Simulation summary

[WC] scandium platinum germanide (ScPtGe) (Pnma), (001) slab, 3.7 Å film: density of electronic states g(E) within roughly 0.2 eV on either side of the Fermi level = 0.627 states/eV per atom
[PBEsol] erbium gallium oxide (Er3GaO) (Pm-3m): calculated electronic band gap = 0.00 eV
[HSE06] intermetallic MnPd3Al4 (P4/mmm), (110) slab, 6.3 Å film (remark: doubtful: it includes the strain energy of another functional's geometry): surface energy σ = 1.20 J/m²
[PBEsol] intermetallic TaWMo (Fmm2), (100) slab, 4.8 Å film: work function = 4.09 eV
[r2SCAN] gallium aluminum arsenide (Ga4Al3As7) (C2), neutral aluminum vacancy defect (site 2 of 2), 56-atom cell: calculated largest eigenvalue gap in the neighborhood of the Fermi level = 1.488 eV, calculated energy of the lowest unoccupied state relative to the highest occupied state = 0.000 eV
[r2SCAN] intermetallic LaZnAl (C2/m), (001) slab, 10.9 Å film: mean nearest-neighbour (NN) spacing = 2.804 Å, slab thickness between the outermost nuclei = 8.724 Å, smallest interatomic separation = 2.617 Å
[PBEsol] KLiMgO2 (C2/m): average electron effective mass = 0.43 m_0
[PBEsol] C15 ZrCo2 (Fd-3m): density of electronic states g(E) within roughly 0.4 eV on either side of the Fermi level = 1.248 states/eV per atom